Q: What does r2SCAN+D3(BJ) give for ordered Hf0.5Zr0.5S2 in P2/m (-2% uniaxial strain parallel to [010])?
A: The E(ε) − E(0) is 4.127 meV/atom and the tension-positive uniaxial stress is -2.941 GPa.

Q: What does r2SCAN give for baddeleyite TiO2 (+4.5% shear, axes [100] and [010])?
A: The E(ε) − E(0) is 7.581 meV/atom and the stress in shear is 5.532 GPa.

Task: estimate the WC result for cubic CdS in F-43m (+2% biaxial strain parallel to (111)).
Answer: E(ε) − E(0) 5.998 meV/atom and average in-plane normal stress (+ tensile, − compressive) 1.941 GPa

Task: estimate the GFN1-xTB (tight binding) result for Ga3VO7 in R3m (-1% biaxial strain parallel to (11-20)).
Answer: E(ε) − E(0) 1.281 meV/atom and average in-plane normal stress (+ tensile, − compressive) -1.741 GPa